Relaxed structures from a DFT study of S on P's site at the In core of the 90° Shockley partial in InP (F-43m)

They can include metastable forms and reference structures, such as a clean host or a free molecule. Learned potentials proposed many of the starting structures, and made any amorphous part.

The defect in the dipole's cell (In288P287S, charge +2, net moment 1 μB), relaxed in r2SCAN:
576
Lattice="20.4103 -20.5032 0.021 22.9027 20.5032 -0.0398 0 0 16.707" pbc="T T T"
P 11.415 -10.672 0.022
P 28.302 -7.264 0.001
In 8.944 -6.386 0.011
In 23.547 -6.4 -0.002
In 30.701 -6.427 0.022
P 30.781 -3.862 0.008
P 37.693 -3.926 -0.001
P 8.845 -3.827 0.007
In 3.956 -2.983 0.003
In 18.933 -2.992 -0.005
P 19.364 -0.456 -0.009
In 1.105 0.428 0.002
In 8.164 0.419 0.027
P 36.879 2.935 -0.008
P 22.073 2.99 -0.012
In 17.395 3.919 -0.008
In 24.493 3.867 -0.015
P 24.598 6.421 -0.008
P 31.881 6.358 0.038
P 17.445 6.454 0.003
In 34.305 7.245 -0.007
In 19.84 7.292 -0.006
In 27.02 7.264 -0.001
P 12.647 9.802 -0.015
P 19.842 9.839 0.002
P 27.05 9.825 -0.007
In 15.042 10.636 0.031
In 22.238 10.697 -0.011
In 29.469 10.676 0.006
P 29.435 13.24 -0.016
P 22.181 13.253 -0.016
In 17.392 14.031 -0.005
In 24.585 14.103 -0.023
In 19.639 17.496 -0.032
P 3.533 -0.444 0.064
In 31.865 3.778 0.112
P 15.006 13.181 0.087
In 14.634 0.612 0.18
In 33.184 -3.085 0.288
P 33.933 -0.614 0.902
In 12.104 0.661 1.312
P 36.006 -0.628 1.742
P 12.748 -3.7 1.928
In 12.666 -6.306 2.034
P 30.046 -0.497 2.004
In 25.39 0.447 1.989
In 40.853 0.448 2.042
P 11.425 3.029 2.027
In 6.75 3.893 2.035
In 13.776 3.969 2.028
In 9.058 7.287 2.027
In 23.224 17.512 2.049
P 17.626 -17.507 2.09
In 20.035 -16.648 2.096
P 19.912 -14.095 2.093
P 27.083 -14.066 2.072
In 15.028 -13.271 2.098
In 22.317 -13.241 2.092
P 15.036 -10.689 2.093
P 22.285 -10.684 2.088
P 29.448 -10.679 2.077
In 31.855 -9.89 2.086
In 10.213 -9.774 2.115
In 17.464 -9.833 2.094
In 24.683 -9.821 2.088
P 31.843 -7.356 2.092
P 17.519 -7.262 2.097
P 24.719 -7.267 2.085
P 10.229 -7.181 2.099
In 19.947 -6.412 2.091
In 27.119 -6.421 2.084
P 27.224 -3.863 2.074
P 5.214 -3.824 2.104
P 20.1 -3.849 2.093
In 36.514 -3.14 2.102
In 15.288 -2.953 2.062
In 22.528 -2.97 2.078
In 29.621 -3.038 2.092
In 7.629 -2.932 2.119
P 15.912 -0.458 2.117
P 22.946 -0.429 2.056
In 4.764 0.434 2.131
In 18.296 0.435 2.105
P 4.391 2.978 2.073
P 18.511 2.987 2.08
P 25.706 2.993 2.062
In 35.544 3.717 2.079
In 28.163 3.825 2.072
In 20.909 3.861 2.081
P 35.506 6.315 2.068
P 21.006 6.415 2.084
P 28.241 6.392 2.081
P 13.84 6.491 2.078
In 30.676 7.235 2.131
In 16.249 7.277 2.088
In 23.408 7.283 2.083
P 16.245 9.817 2.114
P 23.435 9.841 2.081
P 30.704 9.819 2.095
In 18.638 10.67 2.092
In 25.846 10.696 2.08
P 18.585 13.219 2.093
P 25.808 13.257 2.07
In 20.972 14.089 2.075
In 28.221 14.118 2.073
P 20.838 16.644 2.057
P 22.853 20.059 2.053
In 34.224 -6.535 2.222
P 7.224 -0.394 2.234
P 33.032 2.884 2.25
P 34.165 -3.998 2.41
In 32.35 0.416 2.649
S 12.37 -0.442 3.831
In 28.827 0.429 4.037
In 37.085 0.427 3.991
P 13.861 -7.185 4.149
In 11.602 -2.992 4.089
P 26.441 -0.439 4.13
P 39.567 -0.437 4.057
P 14.92 3.02 4.11
P 36.85 2.97 4.149
P 7.885 3.09 4.146
In 39.289 3.837 4.131
In 10.258 3.958 4.118
P 10.257 6.487 4.118
P 24.44 16.65 4.142
In 19.638 17.527 4.133
P 21.232 -17.52 4.183
In 23.627 -16.658 4.186
P 16.275 -14.105 4.18
P 23.507 -14.106 4.181
In 18.696 -13.25 4.18
In 25.898 -13.249 4.174
P 11.419 -10.683 4.194
P 18.677 -10.689 4.178
P 25.854 -10.699 4.174
In 28.248 -9.869 4.169
In 13.832 -9.778 4.171
In 21.09 -9.835 4.176
P 21.14 -7.275 4.174
P 28.247 -7.33 4.173
In 30.659 -6.59 4.186
In 16.315 -6.383 4.181
In 23.546 -6.406 4.171
In 9.021 -6.264 4.19
P 30.639 -4.067 4.165
P 37.704 -3.901 4.204
P 16.439 -3.813 4.188
P 23.685 -3.849 4.166
P 9.041 -3.639 4.192
In 3.937 -2.992 4.184
In 18.911 -2.976 4.176
In 26.092 -2.986 4.161
P 3.561 -0.446 4.194
P 19.362 -0.441 4.229
In 1.146 0.434 4.16
In 21.8 0.44 4.174
In 14.791 0.479 4.165
P 29.355 2.948 4.183
P 22.083 2.99 4.166
In 17.33 3.856 4.154
In 24.506 3.859 4.154
P 17.41 6.404 4.177
P 24.614 6.421 4.164
P 31.877 6.35 4.243
In 34.308 7.23 4.163
In 12.65 7.307 4.162
In 19.81 7.261 4.169
In 27.034 7.28 4.166
P 12.64 9.839 4.173
P 19.828 9.812 4.175
P 27.077 9.849 4.164
In 15.051 10.623 4.21
In 22.225 10.682 4.169
In 29.499 10.725 4.174
P 22.175 13.238 4.163
P 29.502 13.31 4.157
In 17.394 14.048 4.188
In 24.576 14.094 4.157
In 8.327 0.572 4.341
In 31.849 3.77 4.333
P 15.026 13.159 4.264
In 32.925 -3.123 4.489
P 32.25 -0.634 5.127
In 10.811 0.6 5.623
P 30.17 -0.632 5.948
P 36.122 -0.501 6.135
In 40.821 0.434 6.147
In 29.582 -3.126 6.238
In 25.356 0.46 6.247
P 11.444 3.029 6.162
In 20.891 3.847 6.248
In 13.81 3.901 6.205
In 28.128 3.855 6.244
P 13.833 6.439 6.237
In 9.063 7.285 6.221
P 25.804 13.244 6.243
In 20.972 14.096 6.248
In 28.216 14.101 6.242
P 20.835 16.655 6.225
In 23.222 17.523 6.228
P 22.855 20.073 6.196
P 17.603 -17.517 6.262
In 20.02 -16.661 6.268
P 19.902 -14.104 6.271
P 27.086 -14.069 6.274
In 22.309 -13.251 6.27
In 15.07 -13.227 6.268
P 15.052 -10.657 6.255
P 22.277 -10.693 6.268
P 29.45 -10.677 6.26
In 31.852 -9.869 6.288
In 10.214 -9.779 6.281
In 17.479 -9.821 6.264
In 24.675 -9.831 6.26
P 17.53 -7.258 6.257
P 24.706 -7.278 6.262
P 31.843 -7.332 6.298
P 10.227 -7.184 6.277
In 27.108 -6.451 6.264
In 19.956 -6.412 6.261
In 12.665 -6.319 6.258
P 20.105 -3.853 6.256
P 27.189 -3.898 6.26
P 5.204 -3.845 6.264
P 12.737 -3.712 6.27
In 22.532 -2.98 6.257
In 36.506 -3.048 6.275
In 7.609 -2.933 6.275
In 15.249 -2.945 6.289
P 7.057 -0.428 6.337
P 22.945 -0.44 6.264
In 4.66 0.432 6.31
In 18.134 0.438 6.292
P 4.391 2.983 6.26
P 18.472 2.98 6.252
P 25.686 3.004 6.253
In 35.637 3.842 6.278
In 6.757 3.889 6.26
P 20.996 6.404 6.257
P 28.23 6.415 6.262
P 35.555 6.403 6.254
In 16.235 7.261 6.266
In 23.404 7.27 6.251
In 30.662 7.262 6.307
P 16.241 9.803 6.296
P 23.432 9.829 6.255
P 30.698 9.838 6.27
In 18.637 10.655 6.264
In 25.844 10.683 6.252
P 18.593 13.203 6.265
In 34.235 -6.525 6.367
P 15.636 -0.393 6.382
P 33.218 2.94 6.431
P 34.189 -3.983 6.485
In 33.843 0.464 6.822
P 10.723 -0.423 8.049
In 29.128 0.435 8.19
In 37.36 0.403 8.168
In 25.892 -13.201 8.346
P 25.874 -10.655 8.349
In 13.84 -9.809 8.35
In 28.275 -9.818 8.347
P 13.889 -7.231 8.325
In 16.333 -6.407 8.348
P 16.475 -3.844 8.344
P 23.694 -3.841 8.348
In 18.929 -2.996 8.348
In 26.102 -2.962 8.342
In 11.282 -2.936 8.284
P 19.338 -0.456 8.34
P 39.747 -0.453 8.279
P 26.638 -0.434 8.259
In 21.757 0.443 8.327
P 36.878 2.936 8.345
P 7.946 2.991 8.329
P 22.064 2.989 8.34
P 29.389 2.976 8.31
P 14.954 3.14 8.34
In 10.296 3.908 8.26
In 17.373 3.9 8.346
In 24.488 3.867 8.338
In 39.292 3.852 8.324
P 10.261 6.445 8.299
P 24.596 6.421 8.346
In 34.305 7.245 8.346
In 12.655 7.268 8.328
In 19.828 7.282 8.347
P 12.649 9.802 8.34
P 27.052 9.828 8.347
In 22.235 10.693 8.343
P 29.443 13.25 8.339
P 22.182 13.25 8.337
In 17.392 14.03 8.349
In 24.586 14.103 8.332
P 24.457 16.66 8.314
In 19.638 17.495 8.321
P 21.224 -17.521 8.357
In 23.618 -16.655 8.364
P 16.279 -14.092 8.361
P 23.512 -14.099 8.357
In 18.699 -13.241 8.361
P 11.415 -10.672 8.375
P 18.674 -10.678 8.358
In 21.089 -9.827 8.356
P 21.137 -7.266 8.355
P 28.303 -7.266 8.354
In 8.953 -6.374 8.37
In 23.548 -6.403 8.353
In 30.701 -6.428 8.376
P 30.781 -3.863 8.362
P 37.693 -3.927 8.352
P 8.861 -3.808 8.369
In 3.963 -2.981 8.362
P 3.553 -0.441 8.416
In 1.118 0.429 8.353
In 8.261 0.435 8.402
P 17.428 6.439 8.356
P 31.881 6.358 8.392
In 27.019 7.266 8.352
P 19.837 9.83 8.356
In 15.044 10.636 8.385
In 29.472 10.682 8.361
P 15.006 13.181 8.441
In 14.636 0.638 8.511
In 31.866 3.778 8.465
In 33.184 -3.086 8.642
P 33.932 -0.615 9.255
In 11.939 0.631 10.002
P 36.005 -0.628 10.095
P 12.741 -3.747 10.296
In 25.383 0.445 10.34
P 17.626 -17.506 10.442
In 20.036 -16.648 10.447
P 19.913 -14.094 10.446
P 27.084 -14.057 10.421
In 22.318 -13.241 10.445
P 15.034 -10.688 10.445
P 22.285 -10.685 10.441
P 29.45 -10.68 10.429
In 31.857 -9.891 10.442
In 17.462 -9.83 10.447
In 24.684 -9.823 10.441
P 31.844 -7.356 10.446
P 17.515 -7.26 10.45
P 24.72 -7.268 10.439
In 19.945 -6.412 10.443
In 27.12 -6.424 10.438
In 12.664 -6.333 10.389
P 27.225 -3.866 10.428
P 20.096 -3.849 10.446
In 15.254 -2.968 10.412
In 22.524 -2.973 10.43
In 29.621 -3.039 10.446
P 30.048 -0.498 10.358
P 22.936 -0.431 10.405
In 18.243 0.441 10.439
In 40.851 0.449 10.39
P 4.401 2.977 10.425
P 18.492 2.988 10.434
P 25.703 2.991 10.413
P 11.418 3.085 10.383
In 35.544 3.717 10.432
In 28.161 3.823 10.424
In 6.755 3.906 10.393
In 20.898 3.859 10.431
In 13.788 3.975 10.44
P 35.506 6.315 10.421
P 20.999 6.412 10.437
P 28.239 6.39 10.434
P 13.839 6.495 10.439
In 9.063 7.285 10.383
In 16.25 7.276 10.45
In 23.404 7.282 10.435
P 23.434 9.84 10.434
P 30.701 9.816 10.449
In 18.638 10.668 10.446
In 25.846 10.697 10.434
P 18.586 13.218 10.446
P 25.812 13.26 10.424
In 20.972 14.088 10.428
In 28.226 14.123 10.431
P 20.838 16.643 10.41
In 23.224 17.512 10.401
P 22.849 20.058 10.395
In 15.028 -13.27 10.45
In 10.209 -9.778 10.469
P 10.223 -7.188 10.457
P 5.226 -3.817 10.46
In 36.513 -3.14 10.455
In 7.644 -2.921 10.494
P 15.832 -0.453 10.473
In 4.801 0.435 10.477
In 30.673 7.233 10.484
P 16.246 9.815 10.468
In 34.224 -6.535 10.576
P 7.273 -0.375 10.591
P 33.032 2.883 10.603
P 34.164 -3.998 10.764
In 32.35 0.415 11.004
P 12.356 -0.462 12.282
In 37.086 0.428 12.344
P 39.568 -0.436 12.408
In 28.825 0.428 12.389
P 21.231 -17.519 12.533
In 23.627 -16.658 12.536
P 16.275 -14.103 12.533
P 23.507 -14.106 12.532
In 18.696 -13.249 12.532
In 25.898 -13.247 12.528
P 11.418 -10.686 12.547
P 18.675 -10.687 12.53
P 25.854 -10.698 12.528
In 28.25 -9.872 12.523
In 13.832 -9.782 12.527
In 21.09 -9.834 12.529
P 21.138 -7.274 12.527
P 28.248 -7.332 12.527
P 13.86 -7.193 12.509
In 30.659 -6.589 12.54
In 16.309 -6.377 12.533
In 23.545 -6.407 12.524
In 9.02 -6.258 12.549
P 30.639 -4.068 12.519
P 16.426 -3.805 12.538
P 23.684 -3.849 12.518
In 3.936 -2.991 12.537
In 18.898 -2.975 12.526
In 26.09 -2.988 12.513
In 11.617 -2.935 12.453
P 3.552 -0.446 12.518
P 26.438 -0.441 12.479
In 1.141 0.434 12.499
In 21.775 0.439 12.514
P 29.353 2.946 12.535
P 14.931 2.99 12.489
P 22.078 2.987 12.513
P 36.85 2.971 12.502
P 7.874 3.106 12.504
In 39.289 3.839 12.483
In 17.326 3.851 12.524
In 24.502 3.857 12.504
In 10.25 3.962 12.509
P 17.41 6.401 12.535
P 24.611 6.418 12.515
P 10.257 6.493 12.478
In 34.307 7.228 12.516
In 12.651 7.307 12.53
In 19.809 7.259 12.526
In 27.032 7.278 12.518
P 12.641 9.839 12.529
P 19.828 9.811 12.53
P 27.076 9.847 12.517
In 22.225 10.681 12.523
In 29.497 10.723 12.528
P 22.175 13.237 12.516
P 29.503 13.307 12.512
In 17.395 14.048 12.541
In 24.576 14.094 12.51
P 24.438 16.649 12.494
In 19.638 17.528 12.486
P 37.704 -3.901 12.556
P 9.053 -3.646 12.554
P 19.329 -0.436 12.56
In 14.728 0.436 12.587
P 31.876 6.348 12.596
In 15.052 10.623 12.565
P 15.027 13.159 12.617
In 8.345 0.592 12.74
In 31.849 3.769 12.686
In 32.924 -3.123 12.843
P 32.249 -0.634 13.482
In 10.826 0.592 14.016
P 30.169 -0.631 14.301
P 36.124 -0.5 14.49
In 40.822 0.434 14.498
P 11.438 3.032 14.545
P 22.856 20.074 14.543
P 17.602 -17.517 14.614
In 20.019 -16.661 14.619
P 19.902 -14.104 14.623
P 27.081 -14.063 14.63
In 22.309 -13.251 14.622
In 15.07 -13.226 14.624
P 15.051 -10.656 14.614
P 22.277 -10.693 14.62
P 29.45 -10.677 14.616
In 31.851 -9.867 14.642
In 10.213 -9.782 14.634
In 17.478 -9.819 14.617
In 24.675 -9.832 14.614
P 17.527 -7.255 14.608
P 24.706 -7.278 14.616
P 10.227 -7.191 14.631
In 27.108 -6.451 14.617
In 19.953 -6.408 14.613
In 12.665 -6.321 14.618
P 5.196 -3.851 14.616
P 27.188 -3.898 14.613
P 20.101 -3.849 14.604
P 12.738 -3.73 14.63
In 29.582 -3.126 14.592
In 22.528 -2.978 14.607
In 36.507 -3.047 14.629
In 7.599 -2.931 14.617
P 22.934 -0.437 14.603
In 4.616 0.427 14.649
In 25.348 0.46 14.593
P 4.378 2.982 14.613
P 18.491 2.981 14.609
P 25.684 3.003 14.603
In 20.9 3.848 14.602
In 35.638 3.842 14.632
In 6.743 3.895 14.616
In 13.818 3.881 14.585
In 28.126 3.853 14.595
P 13.836 6.427 14.596
P 21.001 6.405 14.611
P 28.229 6.413 14.614
P 35.556 6.403 14.607
In 9.061 7.284 14.582
In 16.233 7.26 14.625
In 23.407 7.27 14.604
P 23.432 9.828 14.608
P 30.697 9.834 14.623
In 18.637 10.655 14.618
In 25.843 10.68 14.605
P 18.593 13.204 14.619
P 25.799 13.24 14.596
In 20.972 14.097 14.601
In 28.211 14.097 14.593
P 20.834 16.655 14.578
In 23.221 17.523 14.579
P 31.843 -7.331 14.652
In 34.236 -6.524 14.721
In 15.244 -2.934 14.652
P 6.988 -0.439 14.664
In 18.145 0.439 14.657
In 30.661 7.26 14.659
P 16.242 9.803 14.651
P 34.19 -3.982 14.839
P 15.688 -0.397 14.768
P 33.218 2.939 14.784
In 33.844 0.464 15.175
P 10.545 -0.458 16.382
In 29.124 0.436 16.542
In 37.363 0.403 16.523
In 11.254 -2.923 16.604
P 39.752 -0.451 16.634
P 26.633 -0.432 16.608
In 10.285 3.899 16.638
P 21.217 -17.522 16.711
In 23.609 -16.655 16.716
P 16.28 -14.092 16.715
P 23.509 -14.098 16.712
In 18.7 -13.241 16.714
In 25.89 -13.203 16.705
P 18.675 -10.678 16.71
P 25.873 -10.655 16.705
In 13.839 -9.805 16.71
In 21.09 -9.826 16.708
In 28.274 -9.816 16.701
P 21.136 -7.264 16.706
P 13.89 -7.227 16.687
In 16.335 -6.406 16.704
P 16.483 -3.847 16.698
P 23.692 -3.838 16.698
In 26.101 -2.96 16.694
In 21.772 0.444 16.683
P 7.931 2.986 16.678
P 29.387 2.977 16.663
P 15.013 3.124 16.689
In 39.293 3.851 16.678
P 10.257 6.44 16.659
In 12.652 7.267 16.678
P 24.451 16.659 16.667
